| crystal | symmetry | case | method | remark | result |
|---|---|---|---|---|---|
| InNbO4 | P2/c | Si substituting for In, 1 in 4 | PET-OMat-S+D3(BJ) (machine-learned potential) | - | substitutional energy -0.72 eV |
| orthorhombic RuN<sub>2</sub> | #58 | point defect B<sub>N</sub>, 1 of 16 replaced | DFT-r2SCAN | - | substitutional energy 0.19 eV |
| Zn<sub>2</sub>SiO<sub>4</sub>-V | - | point defect Cu<sub>Zn</sub> (site 2 of 3), 1 of 8 replaced | DFT-r2SCAN | - | substitutional energy 2.10 eV |
| tetragonal Ba<sub>2</sub>Ag<sub>4</sub>SnGe<sub>3</sub> | #115 | - | HSE12 | - | electronic density of states near the Fermi level (within about 0.4 eV) 0.400 states/eV per atom |
| orthorhombic Gd<sub>2</sub>CuO<sub>4</sub> | #64 | - | HSE12s | - | largest local spin magnetic moment μ<sub>spin</sub> 6.940 μ_B |
| monoclinic MnFeSi<sub>2</sub> | #4 | (100) facet, 13.3 Å thick film | vdW-DF2 | - | calculated VBM–CBM gap 0.00 eV |
| Pb3Hg3SeTeS4 | Cm | - | DFT-r2SCAN | - | ρ 7.283 g/cc; mean nearest-neighbour (NN) spacing 2.655 Å; a 15.36 Å; length of lattice vector b 4.291 Å; lattice constant c 11.10 Å; lattice angle β of the conventional cell 103.8 ° |
| LN-type ZnSnO<sub>3</sub> | - | Sn-site vanadium, 1 of 8 replaced | DFT-r2SCAN | - | a 5.253 Å; lattice constant c 13.97 Å; average distance from the dopant site to its 6 nearest neighbors 1.974 Å; relative variation of the volume per atom -1.509 % |
| tetragonal HfZrCN | #119 | - | OFR2 | doubtful: it includes the strain energy of another functional's geometry | ΔE<sub>f</sub> -1.60 eV/atom |
| monoclinic BaTeSe<sub>2</sub> | #15 | (001) facet, 3.6 Å thick film | DFT-r2SCAN | - | CBM depth below vacuum 3.21 eV |
| orthorhombic ordered Sn<sub>0.125</sub>Ge<sub>0.625</sub>Si<sub>0.25</sub> | #25 | - | DFT-HSE06 | - | calculated maximum gap around the Fermi energy 0.533 eV; calculated energy gap between occupied and unoccupied states 0.533 eV |
| cubic CaAuAgIn | #216 | neutral point defect V<sub>Ca</sub>, 32-atom simulation cell | r²SCAN+SOC | - | electronic density of states near the Fermi level (within about 0.4 eV) 0.384 states/eV per atom |